Simulation summary

Formula, Space group, System, Theory, Surface energy [J/m2]
(010) rhombohedral Al2AsSb surface, R-3m, t_film = 7.6 Å, PET-OMat-S (machine-learned potential), 0.53
RbFeO6I, P312, "(11-20) surface, 7.5 Å film", r2SCAN, 0.68